Computed values

- Hg3KRb2F12 (space group No. 2): r²SCAN formation energy from the elements -1.9 eV atom⁻¹
- InRb6S4 (space group No. 186): r2SCAN+rVV10 formation energy from the elements -1.2 eV atom⁻¹
- SbAs (space group No. 160): vdW-DF-cx formation energy from the elements 0.0 eV atom⁻¹
- AgBa6N3 (space group No. 2): r2SCAN+rVV10 formation energy from the elements -0.6 eV atom⁻¹